Calculated properties

triclinic ordered RbGaBr2.5Cl0.5 in P1 was studied in r2SCAN+D3(BJ)-ATM (remark: doubtful: it includes the strain energy of another functional's geometry), where its mixing enthalpy with respect to C2/m RbGaCl3 and C2/m RbGaBr3 equals 0.330 meV per atom.